Calculated properties

| compound | symmetry | case | method | remark | result |
|---|---|---|---|---|---|
| Al2Pt2LuMg | #164 | in the MgLaPt2Al2 lattice | r²SCAN | - | mean density of states in a window of roughly ±0.2 eV centred on E_F 0.477 states/eV per atom; direction-averaged Drude plasma frequency 5.466 eV; bare in-plane plasma frequency ω_p,ab 6.080 eV; bare c-axis plasma frequency ω_p,c 3.963 eV; mean ρ_0 × λ over crystal directions 11.98 10⁻¹⁶ Ω m²; product of resistivity and electron mean free path in the ab plane 10.63 10⁻¹⁶ Ω m² |
| SrLi2Ag2P2 | #166 | in the Na2Li2SrP2 lattice | HSE | - | theoretical electronic band gap 0.65 eV |
| InHg2AgSe4 | #8 | - | r²SCAN | - | volumetric mass density 6.777 g cm⁻³; mean nearest-neighbor separation 2.609 Å; unit cell dimension a 15.89 Å; length of lattice vector b 4.325 Å; c lattice constant 7.508 Å; β (conventional cell) 116.8 degrees |
| ZrAuAl | P63/mmc | +3% uniaxial strain along [11-20], other dimensions held | LAK | - | mean density of states in a window of roughly ±0.2 eV centred on E_F 0.731 states/eV per atom |
| PdNb2C | #166 | - | HSE | - | theoretical electronic band gap 0.00 eV |
| Ti6GeSi2 | P-62m | - | GGA-PBEsol | - | unit cell dimension a 6.862 Å; c lattice constant 3.422 Å; volumetric mass density 4.949 g cm⁻³; mean nearest-neighbor separation 2.576 Å |
| 2H-VTe2 | P63/mmc | - | LDA | - | mean density of states in a window of roughly ±0.2 eV centred on E_F 0.785 states/eV per atom; spin polarization near the Fermi level -15.14 %; maximum atom-resolved spin moment 0.581 μ_B |
| FePb2 | P42/mnm | - | LDA | not the ground state | net spin moment 0.63 μB/atom |
| SrMn2Cl6 | P-31m | - | BEEF-vdW | doubtful | electron effective mass m* 3.61 m₀ |
| Ga2InAg3Pd3Pt3 | #35 | - | GGA-PBEsol | - | average distance d_avg from In to the 12 nearest atoms 2.764 Å |
| NiCoBaAs2 | #119 | in the BaCoNiP2 lattice | PBEsol+DMFT | - | highest long-lived on-site d-electron moment in the paramagnetic (PM) phase 0.391 μ_B; max. instantaneous d moment 1.461 μ_B; quasiparticle mass enhancement 1.424 |
| chalcopyrite CuBS2 | - | +1% [110] uniaxial strain, lateral dimensions fixed | GGA-PBEsol | - | elastic strain energy 1.030 meV atom⁻¹; uniaxial stress σ (positive in tension) 2.373 GPa |